| crystal | space group | functional | ε″ (interband, 3 eV) | ε″ (interband, 5 eV) |
|---|---|---|---|---|
| Y3Rh2Si3 | Cmcm | r²SCAN | 12 | 7.9 |
| Ca2N | R-3m | r2SCAN+rVV10 | 6.1 | 2.8 |